Task: estimate the B2GP-PLYP-D3(BJ)//ωB97X-D3(BJ) result for gaseous YCp (name: (cyclopentadienyl)yttrium) (remark: not checked against measurements; a ground state's spin is unsure).
Answer: first vertical ionization energy 5.53 eV, adiabatic ionization potential 5.50 eV, vertical electron affinity (VEA) 0.24 eV and adiabatic electron affinity (EA_a) 0.31 eV

Task: estimate the ωB97M-V//ωB97X-D3(BJ) result for gaseous AuCl(CNMe) (name: chloro(methyl isocyanide)gold) (remark: not checked against measurements).
Answer: first vertical ionization energy 9.34 eV, adiabatic ionization potential 9.27 eV, adiabatic electron affinity (EA_a) 0.55 eV and E(neutral) − E(anion) at the anion's equilibrium geometry 1.86 eV

Task: estimate the ωB97M-V//ωB97X-D3(BJ) result for gaseous WO2Cl (name: chlorodioxotungsten) (remark: not checked against measurements).
Answer: first vertical ionization energy 10.11 eV, adiabatic ionization potential 9.59 eV, vertical electron affinity (VEA) 2.45 eV, adiabatic electron affinity (EA_a) 2.63 eV and E(neutral) − E(anion) at the anion's equilibrium geometry 2.74 eV

Task: estimate the PBE0-D3(BJ)//ωB97X-D3(BJ) result for gaseous GeCl4(PMe3) (name: tetrachloro(trimethylphosphine)germanium) (remark: not checked against measurements).
Answer: first vertical ionization energy 9.26 eV, first adiabatic ionization energy (cation fragmented but still loosely held together) 7.43 eV, vertical electron affinity (VEA) 0.71 eV, adiabatic electron affinity (EA_a) 1.77 eV and E(neutral) − E(anion) at the anion's equilibrium geometry 2.78 eV